the fourth transition state in the aqueous cleavage of the Ta-O bond of TaO(OH)2-OTaO(OH)2 (a cluster model of Ta2O5) by HO2⁻ (keeping its O-O bond) (3 further explicit waters, etchant at 1 mol/L, a path on which the metal first binds the new group; at this point: 2 H transfers) was studied in ωB97M-V/SMD//B3LYP-D4, where its Ta-O Wiberg bond order (bond to the leaving group) equals 0.52, its intrinsic atomic orbital charge on the central Ta equals 1.94 e and its intrinsic atomic orbital charge on the leaving O equals -0.86 e.
The band of the Zr-O stretch of O bonded to Mo and Zr (one mode per cell) at the reacting site after the step O-H* + MoO2Cl2 → O-MoO2Cl* + HCl on hydroxylated monoclinic ZrO2(001) (bridging OH density 7.5 nm⁻²) (1.1 nm² surface cell) was studied in r²SCAN+rVV10 (remark: the product may have lower forms), where its mean length of the stretching bonds equals 2.318 Å and its Cartesian force constant between the bond's two atoms (along the bond) equals 0.5 eV/Å².
the reaction Ti(CH3)2Cp2* → Ti(cyclo[CCHCHCHCH])(CH3)2(Cp)* + H* on Si/Ti-terminated C54-TiSi2(131) (axes a < b < c) was studied in harmonic transition-state theory on rev-vdW-DF2 (remark: this method missed its lab check on barriers; an adsorbate's ring lies on the surface, and has nearly left its metal), where its log10 of the backward rate constant in s⁻¹ (300 °C, per site at unit coverages) equals 5.1.
The ligand transfer F* + SiHCl3 → Cl* + SiHFCl2, which hands Cl to a top Zn atom (originally bonded to 4 F and 1 O) on fluorinated wurtzite ZnO (10-10) surface with an F coverage of 11.9 nm⁻² (1.34 nm² supercell) was studied in r²SCAN+rVV10 (remark: this method missed its lab check on barriers; a higher saddle may lie on the way; the by-product is still bonded; the saddle covers only a later part of the step; the saddle covers only part of the step; the surface is metastable, as it has a lower form), where its reverse barrier (from the adsorbed products) equals 0.17 eV.
Within DD-r²SCAN, Ag on Cd's site in zinc-blende CdTe in F-43m (net spin 1 μB at charge 0 and 0 μB at charge -1) (remark: such values missed their lab check) is found to have a vertical emission energy if radiative (electron capture at charge 0) of 1.44 eV and a vertical photoionization energy (hole release from charge 0) of 0.36 eV.
Within transition-state theory on rev-vdW-DF2//r²SCAN+rVV10, the reaction AsH2C(CH3)3(g) + CH3* → AsHC(CH3)3* + CH4(g) (exchange with a surface group; the molecule's H atom bonds to the surface group's C atom, and the rest of the molecule stays on the surface) at a surface In atom on otherwise clean InAs(110) surface (neighbouring As site occupied by H, cell area 1.57 nm²) (remark: not checked against measurements) is found to have a log10 of the rate constant of crossing the barrier in s⁻¹ (from the adsorbed state, 400 °C) of 5.1, a log10 of the rate constant of crossing the barrier in s⁻¹ (from the adsorbed state, 550 °C) of 6.4 and a log10 of the rate constant of crossing the barrier in s⁻¹ (from the adsorbed state, 700 °C) of 7.3.
Within DFT-r2SCAN, a complex of Sc incorporated on the Hf sublattice and N incorporated on the O sublattice in o-hafnium dioxide in Pca2_1 (charge +3, at a 3-fold site of O, C1 symmetry, local vibrational mode: the 2nd highest of 2, an asymmetric O-N-O stretch) (remark: its lab check passed, but had no case like this) is found to have an isotope shift of the harmonic wavenumber (¹⁵N in place of ¹⁴N at the defect's N) of -17.5 cm-1.
Within LAK ΔSCF on r²SCAN geometries, an O atom (neighbours Ga at 1.80 Å (which has 4 O), Ga at 1.84 Å (3 O); 2.34 Å from the defect) at an O vacancy (charge 0; the missing O was bonded to 3 Ga; nearest metals Ga at 1.2 Å, Ga at 1.7 Å, Ga at 2.6 Å, Ga at 3.1 Å and Ga at 3.1 Å) in amorphous gallium-zinc oxide (5:1 Ga:Zn) (remark: not checked against measurements; a learned potential made the glass; includes a lasting rearrangement of the glass) is found to have a core-level O 1s binding-energy shift (relative to its element's mean in the defect-free film) of -0.79 eV.
The recoil ejection of W from the surface of surface obtained by adding 10.6 O atoms per nm² to bare W(110) (single MD trajectory, 17.97 eV outward normal recoil of W (10 W-W, 3 W-O surface bonds, depth 1.16 Å below the top atom), cell area 0.85 nm², 0 K) was studied in r²SCAN molecular dynamics, where its rise of the W (at 13.65 fs) equals 0.58 Å, its rise of the W (at 25.17 fs) equals 1.02 Å, its rise of the W (at 39.76 fs) equals 1.56 Å, its rise of the W (at 52.59 fs) equals 2.01 Å, its rise of the W (at 69.16 fs) equals 2.54 Å and its rise of the W (at 86.98 fs) equals 3.05 Å.
Within CCSD(T)//ωB97X-D3(BJ), the gas-phase dissociative electron attachment e⁻ + MoO2(NEtMe) → MoO2 + NEtMe⁻ (remark: not checked against measurements; some of this molecule's thresholds have a large triples correction) is found to have a thermochemical threshold energy at 0 K of 3.43 eV.
the Si-O bond-breaking step in the wet etch of Si(OSiH3)2(CH3)-OSiH3 (cluster model of an organosilicate low-k dielectric) by aqueous HF2⁻ with NH4⁺ (with 3 extra water molecules treated explicitly, 1 mol L⁻¹ preassembled etchant, via an associative pathway) was studied in ωB97M-V/C-PCM//B3LYP-D4 (remark: this method missed its lab check), where its Gibbs energy of the intermediate relative to the separated reactants (adduct, 25 °C) equals 63.4 kJ/mol.
Within PBE0-D3(BJ)/SMD//B3LYP-D4 with 12 explicit outer waters, the dissociation equilibrium [Hf(C4H4O6)(H2O)6]²⁺ ⇄ H⁺ + [Hf(C4H3O6)(H2O)5]⁺ + H2O in aqueous medium (ligand, in any protonation state: L-tartrate) (remark: the same calculation in ωB97M-V/SMD missed its lab check; the method's mean absolute error on like measurements is 2.2 log units) is found to have a pKa at 25 °C of -3.5.
Within r²SCAN+rVV10, the clean p(2×2)-reconstructed Si(100) surface with asymmetric (buckled) dimers after uptake of 13.5 N atoms/nm² (1.18 nm² supercell) (remark: a rebuilt layer, which a real surface needn't reach; this method missed its lab check on level shifts) is found to have a highest occupied level of the slab's upper half (relative to vacuum) of -5.08 eV and a lowest unoccupied level of the slab's upper half (relative to vacuum) of -3.62 eV.
An O atom (neighbours Ga at 1.85 Å (which has 3 O), Zn at 1.91 Å (3 O), Zn at 1.98 Å (4 O); 2.87 Å from the defect) at an O vacancy holding one H (charge 0; as H on metal; the missing O was bonded to 2 Ga and 2 Zn; nearest metals Zn at 1.7 Å, Zn at 2.0 Å, Ga at 2.2 Å, Ga at 2.4 Å and Zn at 3.4 Å) in amorphous InGaZnO4 (a-InGaZnO4) was studied in DFT-r2SCAN (remark: not checked against measurements; a learned potential made the glass; this form is never the stable one in HSE06), where its isotropic ¹⁷O hyperfine coupling equals -49.5 MHz, its principal ¹⁷O hyperfine value (smallest in size) equals -37.9 MHz, its principal ¹⁷O hyperfine value (middle in size) equals -38.2 MHz and its principal ¹⁷O hyperfine value (largest in size) equals -72.3 MHz.
An N atom (in a molecule with no bond to the surface; bonded to 2 C and Ta; one of 5 alike) of intact adsorbed Ta(NMe2)5 on (101)-oriented α-cristobalite SiO2 with a single-silanol surface concentration of 4.9 × 10¹⁴ cm⁻² (adsorption density 0.61 nm⁻²) was studied in r²SCAN on r²SCAN+rVV10 geometries (remark: at best metastable, as a reacted form is lower), where its Bader charge of N (ground state) equals -1.26 e, its Bader charge of N (with the core hole, counting its charge) equals -1.19 e, its adsorbate's gain of Bader electrons with the core hole (which overstates the charge transfer) equals 0.05 and its range of the initial-state N 1s shifts over the like atoms (highest less lowest) equals 0.52 eV.
An ordered monolayer of the thiol C11H22S (R-SH → RS* + ½ H2, R = undec-10-enyl) on adsorbate-free Ni(111) surface (surface density 4.81 molecules per nm², 1 in each cell) was studied in BEEF-vdW on rev-vdW-DF2 geometries (remark: not checked against measurements; uncertain by about 0.2 μB), where its change in the ferromagnetic slab's spin moment on coating equals -0.4 μB per molecule.
A complex of Cd incorporated on the Ga sublattice and Ca incorporated on the Ga sublattice in gallium mononitride (net charge -1, electron spin 1/2, roughly Cs local symmetry) was studied in DFT-HSE06, where its net spin on all the Ca atoms equals 0.04 electrons, its net spin on all the Cd atoms equals 0.02 electrons, its net spin on all the Ga atoms equals -0.01 electrons and its net spin on all the N atoms equals 0.96 electrons.
Within BEEF-vdW on rescaled rev-vdW-DF2 geometries, a single H impurity on a lattice site in the uppermost plane of the stepped (211) surface of Rh (H displaced to one side of the vacant site, energy includes forming the vacancy) (remark: the same calculation in rev-vdW-DF2 missed its lab check on pure metals) is found to have a substitution energy (H taken from gaseous ½ H2, Rh returned to solid Rh) of -0.04 eV and a segregation energy (from the like site 4.5 Å deep, negative if this site is favored) of -1.92 eV.
Within DFT-HSE06, an adatom of In on free-standing monolayer GaS (remark: not checked against measurements) is found to have a binding energy of the free neutral atom to the sheet (positive if bound) of 0.52 eV.
Within DFT-HSE06, the V_Se–Rh_Pt defect complex in free-standing 1L 1T-PtSe2 (remark: may be a broken-symmetry spin state; such sites, shapes and spins missed their lab check) is found to have a net spin moment (charge -1) of 0.0 μB.
Within optB88-vdW//rev-vdW-DF2, the reaction Mo(NH3)Cp2* → Mo(NH3)(Cp)* + (Cp)* on Mo/N-terminated β-Mo2N(001) (remark: the same calculation in rev-vdW-DF2 missed its lab check; an adsorbate's ring lies on the surface, and has nearly left its metal; the barrier may be far too high, as the path may not begin at the reactant's lowest pose; no saddle was found on the path) is found to have an energy of the proposed path's top above the adsorbed reactant of 0.29 eV.
Within LC-ωPBE-D3(BJ)/SMD//B3LYP-D4, the oxidation of the Si–H bond in the silicon cluster model Si(SiH3)3–H by aqueous H2O2 (no further explicit waters, etchant at 1 mol/L, one-step oxidation) (remark: this method missed its lab check; a closed shell was kept, though an open one is lower) is found to have a Gibbs energy of the transition state relative to the separated reactants (Si-O forms, H-O forms, Si-H breaks, O-O breaks and H transfer, 25 °C) of 210.6 kJ/mol.
Within DFT-HSE06, Br migration by the interstitial mechanism in rutile GeO2 in P42/mnm (path: the lowest for long-range travel along one line, charge +1) (remark: not checked against measurements) is found to have a lowest principal value of the saddle's elastic dipole less the ground state's orientation average (positive if it expands the crystal) of -13.5 eV, a middle principal value of the saddle's elastic dipole less the ground state's orientation average (positive if it expands the crystal) of -1.1 eV and a highest principal value of the saddle's elastic dipole less the ground state's orientation average (positive if it expands the crystal) of 10.1 eV.
the reaction IrCp(CO)2* → IrCp(CO)* + CO* on Ir(111) precovered with 5.6 NH per nm² (supercell area of 1.61 nm²) was studied in harmonic transition-state theory on optB88-vdW//rev-vdW-DF2 (remark: the same calculation in rev-vdW-DF2 missed its lab check on clean surfaces' barriers; the layer rearranges into a lower form than its reference; the layer has a lower arrangement that the search missed; counts from the reactant's rearranged layer; the top may be too high, as its layer is in a higher form than the reactant's; the search may have missed a lower arrangement of the layer; may be too fast, as any rise to the separated fragments isn't counted), where its log10 of the forward rate constant in s⁻¹ (200 °C) equals 6.1, its log10 of the forward rate constant in s⁻¹ (300 °C) equals 7.2 and its log10 of the forward rate constant in s⁻¹ (400 °C) equals 8.0.
An O atom (of a hydroxyl; neighbours Zn at 1.99 Å (which has 4 O), Zn at 1.99 Å (4 O), Zn at 1.99 Å (4 O); H at 1.033 Å; 1.03 Å from the defect) at interstitial H (charge +1; as a hydroxyl; nearest metals Zn at 2.4 Å, Zn at 2.4 Å, Zn at 2.5 Å, Zn at 2.5 Å and In at 3.0 Å) in amorphous indium-zinc oxide (1:3 In:Zn) was studied in r²SCAN ΔSCF (remark: a learned potential made the glass; includes a lasting rearrangement of the glass; without the cell's charged background, about 0.2 eV higher per unit of positive charge), where its core-level O 1s binding-energy shift (relative to its element's mean in the defect-free film) equals 0.96 eV.
The reaction Si-O + H2S → Si-SH + H-O of one molecule with one Si-O bond in amorphous silicon oxyfluoride (SiOF) whose F atomic fraction is 7% (represented by Si36F8O68) (one 1.62 Å bond taken as typical, in a 142° Si–O–Si linkage with 4 O on the attacked Si and 2 Si on the leaving-group O, on reaching the transition state) was studied in r²SCAN+rVV10 (remark: the glass is a bond-switching model), where its imaginary wavenumber with the rest of the glass held still equals 722 cm-1, its distance from the attacked Si to the leaving O equals 1.83 Å, its distance from the attacked Si to the molecule's S equals 2.35 Å, its distance from the molecule's S to the transferred H equals 1.72 Å and its distance from the leaving O to the transferred H equals 1.16 Å.
An O atom (bonded to 1 In and 2 Ga; 2.52 Å from the defect) at an O vacancy holding one H (charge +1; as H on metal; the missing O was bonded to 1 In and 2 Ga; nearest metals Ga at 1.6 Å, In at 2.2 Å, Ga at 2.8 Å, In at 3.4 Å and Ga at 3.6 Å) in amorphous indium-gallium oxide (1:1 In:Ga) was studied in DFT-r2SCAN (remark: not checked against measurements; a learned potential made the glass; includes a lasting rearrangement of the glass; without the cell's charged background, about 0.2 eV higher per unit of positive charge; with the core hole its sign may differ), where its initial-state O 1s binding-energy shift (relative to its element's mean in the defect-free film) equals 0.13 eV and its initial-state O 1s binding-energy shift (relative to the same atom without the defect) equals 0.50 eV.
Within DFT-HSE06, vanadium (V, which isn't a vacancy) on La's site in hexagonal La2O3 in P-3m1 (net spin 0 μB at charge +2 and 1 μB at charge +1) (remark: the host also self-traps holes; such barriers missed their lab check, and real ones can be far lower) is found to have a classical capture barrier from the configuration-coordinate curves (hole capture at charge +1) of 0.26 eV and a Marcus capture barrier (hole capture at charge +1) of 0.22 eV.
Within HSE06 (partly with r²SCAN force constants) + T-matrix and Boltzmann transport, Pb incorporated on the Ga sublattice in beta-gallia (octahedral Ga site, +1 charge state, free-carrier scattering neglected, defect concentration 1×10²⁰ cm⁻³, directionally averaged) (remark: the same calculation in r2SCAN missed its lab check on dopants that give free carriers; the defect's scattering is probably a little low) is found to have a lattice thermal conductivity at 300 K (free paths limited by boundaries to 20 nm) of 4.93 W/(m K), a lattice thermal conductivity at 300 K (free paths limited by boundaries to 100 nm) of 7.27 W/(m K) and a lattice thermal conductivity at 300 K (free paths limited by boundaries to 1000 nm) of 10.4 W/(m K).
Within r²SCAN+rVV10, the reaction H(surface) + HCl(g) → Cl(surface) + H2(g) on partially Cl-substituted Ge(100)-(2×1):H (one H per dimer atom, 0.8 H nm⁻² exchanged for Cl) (1.28 nm² supercell) (remark: this method missed its lab check on metals) is found to have a mean reaction energy (from zero up to this coverage) of -0.71 eV.
Within G0W0@ωB97X-D3(BJ)//ωB97X-D3(BJ), gaseous InMe(OSiH3) (name: methyl(siloxo)indium) (remark: not checked against measurements) is found to have a binding energy of occupied level 7 (counted from the highest, with levels of like energy grouped) of 12.8 eV, a binding energy of occupied level 8 (counted from the highest, with levels of like energy grouped) of 14.0 eV, a binding energy of occupied level 9 (counted from the highest, with levels of like energy grouped) of 14.4 eV, a binding energy of occupied level 10 (counted from the highest, with levels of like energy grouped) of 14.4 eV, a binding energy of occupied level 11 (counted from the highest, with levels of like energy grouped) of 14.5 eV and a binding energy of occupied level 12 (counted from the highest, with levels of like energy grouped) of 17.3 eV.
An unsupported nanowire of diameter 0.47 nm with its axis along [100], made of osmium monosilicide in Pm-3m (wire stoichiometry Os2Si2, 4 atoms in the 1D unit cell) was studied in RPBE on rescaled r²SCAN geometries (remark: run without spin, though it may be magnetic), where its density of states at the Fermi level equals 0.894 states/(eV atom).